DFT results

Formula; Case; Functional; Wiberg bond order from Zr to the ligand's O on N; Wiberg bond order from Zr to the ligand's carbonyl O; min. Zr–O(hydroxo) Wiberg bond order (WBO); Largest Zr–hydroxide Wiberg bond order; Wiberg bond index (WBI) of the Zr–water bond
neutral complex [Zr(C₂H₄NO₂)(OH)₃(H₂O)] in water; "distorted octahedral, singlet, ligand bound by 1 O on N and 1 carbonyl O, protonated at amide N; ligand, in any protonation state: acetohydroxamate"; ωB97M-V/SMD//B3LYP-D4 with no outer waters; 0.54; 0.38; 0.83; 0.85; 0.24